At the HSE06 level, triclinic CsNbS2Se [P-1] shows a max. abs. magnetic moment per Nb atom (within atomic spheres) of 0.52 μ_B. At the HSE06 level, monoclinic NH4CuPO4·H2O [P21/c] shows a max. abs. magnetic moment per Cu atom (within atomic spheres) of 0.77 μ_B. According to HSE06, tetragonal SScZr [P4/nmm] has a max. abs. magnetic moment per Zr atom (within atomic spheres) of 0.27 μ_B. At the HSE06 level, KNa2Ni2O4 [P21/c] shows a max. abs. magnetic moment per Ni atom (within atomic spheres) of 0.77 μ_B and a max. abs. magnetic moment per O atom (within atomic spheres) of 0.10 μ_B. According to HSE06, orthorhombic Ni2O5P [Pnma] has a max. abs. magnetic moment per Ni atom (within atomic spheres) of 1.66 μ_B and a max. abs. magnetic moment per O atom (within atomic spheres) of 0.13 μ_B. At the HSE06 level, monoclinic F6MgNa2Ni [P21/c] shows a max. abs. magnetic moment per Ni atom (within atomic spheres) of 1.77 μ_B. According to HSE06, ZnRhSnS4 [Imma] has a max. abs. magnetic moment per Rh atom (within atomic spheres) of 0.46 μ_B. According to HSE06, orthorhombic BaF3 [Pmmn] has a max. abs. magnetic moment per F atom (within atomic spheres) of 0.47 μ_B.